Computed values

At the DFT-r2SCAN level, Cu1 O2 Pt1 (#53) (300 K) shows a lattice heat conductivity of 50 W/m·K, an isotopically pure lattice thermal conductivity of 52 W/m·K, a lattice thermal conductivity at a crystallite size of 100 nm of 19 W/m·K, a lattice heat diffusivity of 19 mm²/s, a volumetric heat capacity at constant volume of 2.71 MJ/(m³ K) and a heat-capacity-weighted relative anharmonic linewidth (% of phonon frequency) of 0.59.
According to DFT-r2SCAN, Bi1 Ca2 O6 Y1 (#146) (300 K) has an a-axis lattice thermal conductivity of 8.0 W/m·K, a lattice thermal conductivity κl in the b direction of 8.0 W/m·K and a lattice part of the thermal conductivity along c of 7.1 W/m·K.
At the DFT-r2SCAN level, Ge1 Li3 Na1 O4 (#88) (300 K) shows an a-axis lattice thermal conductivity of 1.9 W/m·K, a lattice thermal conductivity κl in the b direction of 1.9 W/m·K and a lattice part of the thermal conductivity along c of 2.0 W/m·K.
According to DFT-r2SCAN, Mn1 Rh1 Se4 Ti1 (#8) (300 K) (remark: metallic, and in good metals electrons carry most of the heat; the lattice part leaves out scattering by electrons, so may be too high) has an a-axis lattice thermal conductivity of 1.2 W/m·K, a lattice thermal conductivity κl in the b direction of 2.0 W/m·K and a lattice part of the thermal conductivity along c of 1.3 W/m·K.
At the r²SCAN+U level, Ca2 Cr1 Nb1 O6 (#14) (300 K) shows a lattice heat conductivity of 7.3 W/m·K, an isotopically pure lattice thermal conductivity of 7.3 W/m·K, a lattice thermal conductivity at a crystallite size of 100 nm of 4.9 W/m·K, a lattice heat diffusivity of 2.6 mm²/s, a volumetric heat capacity at constant volume of 2.79 MJ/(m³ K) and a heat-capacity-weighted relative anharmonic linewidth (% of phonon frequency) of 1.7.
According to DFT-r2SCAN, B6 Ba7 O18 Ti1 (#148) (300 K) has an a-axis lattice thermal conductivity of 1.1 W/m·K, a lattice thermal conductivity κl in the b direction of 1.1 W/m·K and a lattice part of the thermal conductivity along c of 1.2 W/m·K.
According to DFT-r2SCAN, AlAsO4 (Cmmm) (at 300 K) has an a-axis lattice thermal conductivity of 54 W/m·K, a lattice thermal conductivity κl in the b direction of 27 W/m·K and a lattice part of the thermal conductivity along c of 68 W/m·K.
At the r²SCAN+U level, Ca2CrSbO6 (P21/c) (at 300 K) shows a lattice heat conductivity of 8.2 W/m·K, an isotopically pure lattice thermal conductivity of 8.2 W/m·K, a lattice thermal conductivity at a crystallite size of 100 nm of 5.3 W/m·K, a lattice heat diffusivity of 2.9 mm²/s, a volumetric heat capacity at constant volume of 2.77 MJ/(m³ K) and a heat-capacity-weighted relative anharmonic linewidth (% of phonon frequency) of 1.5.
According to r²SCAN+rVV10, Cs2 Se3 Sn1 (#12) (300 K) has an a-axis lattice thermal conductivity of 0.26 W/m·K, a lattice thermal conductivity κl in the b direction of 0.47 W/m·K and a lattice part of the thermal conductivity along c of 0.26 W/m·K.
At the r²SCAN+U level, Cr1 In2 O6 Sc1 (#146) (600 K) shows a lattice heat conductivity of 5.5 W/m·K, an isotopically pure lattice thermal conductivity of 5.5 W/m·K, a lattice thermal conductivity at a crystallite size of 100 nm of 3.7 W/m·K, a lattice heat diffusivity of 1.7 mm²/s, a volumetric heat capacity at constant volume of 3.31 MJ/(m³ K) and a heat-capacity-weighted relative anharmonic linewidth (% of phonon frequency) of 3.4.
According to r²SCAN+U, alpha-CrPO4-type SrCo₂Fe(PO₄)₃ (600 K) has a lattice heat conductivity of 2.2 W/m·K, an isotopically pure lattice thermal conductivity of 2.2 W/m·K, a lattice thermal conductivity at a crystallite size of 100 nm of 1.8 W/m·K, a lattice heat diffusivity of 0.72 mm²/s, a volumetric heat capacity at constant volume of 3.03 MJ/(m³ K) and a heat-capacity-weighted relative anharmonic linewidth (% of phonon frequency) of 3.7.
At the DFT-r2SCAN level, Hf1 O4 Zr1 (#2) (600 K) shows an a-axis lattice thermal conductivity of 4.9 W/m·K, a lattice thermal conductivity κl in the b direction of 5.5 W/m·K and a lattice part of the thermal conductivity along c of 4.5 W/m·K.
At the DFT-r2SCAN level, As1 Er1 Te1 (#62) (300 K) shows a lattice heat conductivity of 4.3 W/m·K, an isotopically pure lattice thermal conductivity of 4.4 W/m·K, a lattice thermal conductivity at a crystallite size of 100 nm of 3.0 W/m·K, a lattice heat diffusivity of 2.6 mm²/s, a volumetric heat capacity at constant volume of 1.63 MJ/(m³ K) and a heat-capacity-weighted relative anharmonic linewidth (% of phonon frequency) of 0.90.
At the r²SCAN+U level, GdCr3(BO3)4 (R32) (at 300 K) shows a lattice heat conductivity of 7.8 W/m·K, an isotopically pure lattice thermal conductivity of 7.9 W/m·K, a lattice thermal conductivity at a crystallite size of 100 nm of 5.7 W/m·K, a lattice heat diffusivity of 3.0 mm²/s, a volumetric heat capacity at constant volume of 2.60 MJ/(m³ K) and a heat-capacity-weighted relative anharmonic linewidth (% of phonon frequency) of 1.1.
According to DFT-r2SCAN, Ca1 S3 Sn1 (#148) (300 K) has a lattice heat conductivity of 3.8 W/m·K, an isotopically pure lattice thermal conductivity of 3.8 W/m·K, a lattice thermal conductivity at a crystallite size of 100 nm of 2.4 W/m·K, a lattice heat diffusivity of 2.4 mm²/s, a volumetric heat capacity at constant volume of 1.58 MJ/(m³ K) and a heat-capacity-weighted relative anharmonic linewidth (% of phonon frequency) of 2.3.
According to r²SCAN+rVV10, Al1 Ba2 Ge1 P1 (#11) (300 K) has a lattice heat conductivity of 2.3 W/m·K, an isotopically pure lattice thermal conductivity of 2.3 W/m·K, a lattice thermal conductivity at a crystallite size of 100 nm of 1.6 W/m·K, a lattice heat diffusivity of 1.9 mm²/s, a volumetric heat capacity at constant volume of 1.20 MJ/(m³ K) and a heat-capacity-weighted relative anharmonic linewidth (% of phonon frequency) of 1.6.
According to r²SCAN+rVV10, Cl4 K2 Pd1 (#123) (300 K) has an a-axis lattice thermal conductivity of 0.99 W/m·K, a lattice thermal conductivity κl in the b direction of 0.99 W/m·K and a lattice part of the thermal conductivity along c of 0.89 W/m·K.
According to DFT-r2SCAN, double perovskite Sr₂YbNbO₆ (300 K) has a lattice heat conductivity of 3.1 W/m·K, an isotopically pure lattice thermal conductivity of 3.1 W/m·K, a lattice thermal conductivity at a crystallite size of 100 nm of 2.3 W/m·K, a lattice heat diffusivity of 1.2 mm²/s, a volumetric heat capacity at constant volume of 2.47 MJ/(m³ K) and a heat-capacity-weighted relative anharmonic linewidth (% of phonon frequency) of 3.3.
According to r²SCAN+rVV10, Ba2GeAs2 (P21/c) (at 300 K) has an a-axis lattice thermal conductivity of 1.7 W/m·K, a lattice thermal conductivity κl in the b direction of 1.8 W/m·K and a lattice part of the thermal conductivity along c of 1.8 W/m·K.
At the DFT-r2SCAN level, Ca3Ti2O7 (Cmc21) (at 300 K) shows a lattice heat conductivity of 3.5 W/m·K, an isotopically pure lattice thermal conductivity of 3.5 W/m·K, a lattice thermal conductivity at a crystallite size of 100 nm of 3.0 W/m·K, a lattice heat diffusivity of 1.3 mm²/s, a volumetric heat capacity at constant volume of 2.75 MJ/(m³ K) and a heat-capacity-weighted relative anharmonic linewidth (% of phonon frequency) of 3.8.
At the DFT-r2SCAN level, Bi1 Ca2 N1 Zn1 (#123) (600 K) (remark: metallic, and in good metals electrons carry most of the heat; the lattice part leaves out scattering by electrons, so may be too high) shows a lattice heat conductivity of 1.9 W/m·K, an isotopically pure lattice thermal conductivity of 1.9 W/m·K, a lattice thermal conductivity at a crystallite size of 100 nm of 1.6 W/m·K, a lattice heat diffusivity of 0.95 mm²/s, a volumetric heat capacity at constant volume of 1.97 MJ/(m³ K) and a heat-capacity-weighted relative anharmonic linewidth (% of phonon frequency) of 6.8.
According to DFT-r2SCAN, MgRuSbO6 (P42nm) (at 600 K) has an a-axis lattice thermal conductivity of 8.6 W/m·K, a lattice thermal conductivity κl in the b direction of 8.6 W/m·K and a lattice part of the thermal conductivity along c of 11 W/m·K.
According to DFT-r2SCAN, Be1 O2 Zn1 (#122) (600 K) has a lattice heat conductivity of 11 W/m·K, an isotopically pure lattice thermal conductivity of 11 W/m·K, a lattice thermal conductivity at a crystallite size of 100 nm of 6.6 W/m·K, a lattice heat diffusivity of 2.7 mm²/s, a volumetric heat capacity at constant volume of 4.10 MJ/(m³ K) and a heat-capacity-weighted relative anharmonic linewidth (% of phonon frequency) of 2.2.
According to DFT-r2SCAN, O4 Rb2 U1 (#139) (600 K) has an a-axis lattice thermal conductivity of 2.2 W/m·K, a lattice thermal conductivity κl in the b direction of 2.2 W/m·K and a lattice part of the thermal conductivity along c of 1.0 W/m·K.